First-principles data

Compound & Symmetry & System & Theory & Intragranular κ$_{lat}$ along the a axis (grain size 100 nm) [W/(m K)] & κ$_L$ along b in a single 100 nm grain [W/(m K)] & κ$_L$ along c in a single 100 nm grain [W/(m K)] \\
\hline
Y$_2$FeCrO$_6$ & #14 & at T = 300 K & r²SCAN+U & 4.2 & 4.1 & 4.4 \\
V$_3$OF$_5$ & #12 & at T = 600 K & r²SCAN+U & 4.4 & 3.5 & 3.6 \\
BaYAgSe2S & Cmcm & at 600 K & r²SCAN+rVV10 & 1.3 & 0.70 & 1.1 \\
La$_4$VOSe$_6$ & #186 & at T = 600 K & DFT-r2SCAN & 0.46 & 0.46 & 0.56 \\
BaTe2O6 & Cmcm & at 300 K & DFT-r2SCAN & 2.4 & 0.55 & 2.0 \\
Cs$_2$SnS$_3$ & #12 & at T = 300 K & r²SCAN+rVV10 & 0.37 & 0.56 & 0.36 \\
La$_2$CuTiS$_5$ & #36 & at T = 600 K & DFT-r2SCAN & 1.7 & 0.89 & 0.96 \\
PdGeS & #29 & at T = 600 K & DFT-r2SCAN & 5.3 & 4.2 & 5.8 \\
Na$_2$CuScF$_7$ & #62 & at T = 300 K & DFT-r2SCAN & 1.4 & 1.4 & 1.2 \\
ScSiSe$_3$ & #148 & at T = 600 K & r²SCAN+rVV10 & 3.7 & 3.7 & 0.53 \\
Cu$_2$ScAlO$_4$ & #164 & at T = 600 K & DFT-r2SCAN & 5.6 & 5.6 & 7.0 \\
CsPaOS2 & P21/m & at 300 K & r²SCAN+rVV10 & 0.52 & 1.9 & 0.29 \\
Ba$_2$Mg(BO$_3$)$_2$ & #166 & at T = 300 K & DFT-r2SCAN & 3.3 & 3.3 & 1.8 \\
SbB$_2$O$_4$F & #145 & at T = 600 K & DFT-r2SCAN & 1.2 & 1.2 & 2.3 \\
CaY$_2$Si$_2$S$_8$ & #9 & at T = 300 K & DFT-r2SCAN & 0.51 & 0.51 & 0.67 \\
Ba$_3$Mn$_2$ScO$_9$ & #194 & at T = 600 K & r²SCAN+U & 1.6 & 1.6 & 1.9 \\
triberyllium diphosphide & #137 & at T = 300 K & DFT-r2SCAN & 12 & 12 & 8.6 \\
Ca$_2$PF & #59 & at T = 600 K & DFT-r2SCAN & 2.8 & 3.2 & 2.2 \\
CaMn$_3$O(PO$_4$)$_3$ & #11 & at T = 300 K & r²SCAN+U & 1.1 & 3.0 & 1.4 \\
Cu$_4$TiS$_4$ & #121 & at T = 600 K & DFT-r2SCAN & 1.3 & 1.3 & 0.98 \\
CaAl$_2$As$_2$O$_7$ & #155 & at T = 300 K & DFT-r2SCAN & 4.7 & 4.7 & 3.4 \\
TmWO$_4$Cl & #2 & at T = 300 K & DFT-r2SCAN & 1.8 & 2.1 & 2.0 \\
Sr3Ga3Ge2SbO14 & P321 & at 600 K & DFT-r2SCAN & 1.1 & 1.1 & 1.3 \\
Ga2S3 & Cm & at 600 K & r²SCAN+rVV10 & 1.1 & 5.5 & 1.4 \\
NaNbS$_2$ & #194 & at T = 300 K & DFT-r2SCAN & 12 & 12 & 3.1 \\
SrSnV$_2$O$_8$ & #15 & at T = 300 K & DFT-r2SCAN & 1.3 & 2.0 & 1.3 \\
K$_2$PrBr$_5$ & #62 & at T = 300 K & r²SCAN+rVV10 & 0.42 & 0.66 & 0.45 \\
HgZnS$_2$ & #8 & at T = 300 K & DFT-r2SCAN & 0.77 & 1.6 & 0.67 \\
SrMg$_5$P$_4$ & #164 & at T = 300 K & DFT-r2SCAN & 2.0 & 2.0 & 1.6 \\
HoCrTeO6 & P-31c & at 300 K & r²SCAN+U & 7.8 & 7.8 & 6.3 \\
Ba$_2$La$_2$O$_5$ & #62 & at T = 300 K & DFT-r2SCAN & 1.1 & 0.96 & 1.2 \\
SrLa2ZrO6 & R3 & at 600 K & DFT-r2SCAN & 2.1 & 2.1 & 1.5 \\